First-principles data

We ran DFT (r2SCAN) on hexagonal GaInMo4C2 (P-6m2) and found that its bulk modulus K is 194 GPa.
We ran DFT (r2SCAN) on tetragonal In2ZnCu4Mg (P4/mmm) and found that its bulk modulus K is 102 GPa.
When WPd2Cu (P4/mmm) is calculated with DFT (r2SCAN), the bulk modulus K is 214 GPa.
We ran r²SCAN+rVV10 on monoclinic PtTa2Se2S4 (C2/m) and found that its bulk modulus K is 48 GPa.
When orthorhombic CuTiSi (Pnma) is calculated with DFT (r2SCAN), the bulk modulus K is 161 GPa.
When tetragonal PtCo4Ti5 (P4/mmm) is calculated with DFT (r2SCAN), the bulk modulus K is 167 GPa.
We ran r²SCAN+U on orthorhombic CoMg14CaO16 (Pmmm) and found that its bulk modulus K is 163 GPa.
When Sr10Si10O (Immm) is calculated with DFT (r2SCAN), the bulk modulus K is 49 GPa.